First-principles data

r²SCAN gives Ia-3 In2O3 with 9.5×10²⁰ Ga atoms/cm³ occupying 3.12% of the In positions (dopants: neutral and periodic, site neighbors: 6 O, lattice: undoped r2SCAN, site symmetry: -3, SOC: off) (remark: the same calculation in HSE06 missed its lab check; another form is close in energy, and other methods may prefer it) a computed change in the band gap on doping (between the host-like band edges) of -0.026 eV.
TASK on r2SCAN geometries predicts that InAs (F-43m) with Mg on 1.56% of the In sites (2.8×10²⁰ cm⁻³) (periodic array of neutral dopants, at the undoped r2SCAN+rVV10 lattice, no spin-orbit coupling) (remark: the same calculation in HSE06 missed its lab check) has a computed change in the band gap on doping (between the host-like band edges) of 0.040 eV.